Formula, System, Method, Remark, "Decadic logarithm of the rate per available site in 1/s, from the gas phase over the barrier, at 1 Torr and 400 °C", "Decadic logarithm of the rate per available site in 1/s, from the gas phase over the barrier, at 1 Torr and 600 °C", "Decadic logarithm of the rate per available site in 1/s, from the gas phase over the barrier, at 1 Torr and 800 °C", "Decadic logarithm of the rate per available site in 1/s, from the gas phase over the barrier, at 1 Torr and 1000 °C", "log10 k (s⁻¹) for barrier crossing from the adsorbed state, 400 °C", "log10 k (s⁻¹) for barrier crossing from the adsorbed state, 600 °C"
"clean strained-Si (001) surface (2×1, −1.5% in-plane strain)", "reaction Si2H6(g) → Si2H5* + H* (dissociative adsorption) at the two atoms of one dimer (bare Si and bare Si), 2.29 nm² surface cell", transition-state theory on r2SCAN+rVV10, this method missed its lab check on barriers, 4.0, 3.4, 3.0, 2.8, 10.3, 10.6
"H-terminated Si0.5Ge0.5(001)-(2×1), pseudomorphically strained to Si (−2.0%)", "reaction Si2H6(g) + H* → SiH3* + SiH4(g) (exchange with a surface group; the molecule's Si atom gives one of its own H atoms to the leaving group, and takes the surface's) at a surface Si atom, 2.36 nm² surface cell", transition-state theory on r2SCAN+rVV10, not checked against measurements; one random arrangement of the alloy, -9.3, -6.5, -4.7, -3.5, -1.0, 2.1